Task: estimate the r2SCAN meta-GGA result for orthorhombic ZrTi2O (Cmmm).
Answer: minimum matching area on 4H-SiC(0001) within 2% lattice mismatch 115 Å² and lattice mismatch strain on 4H-SiC(0001) (best simple match) 9.2 %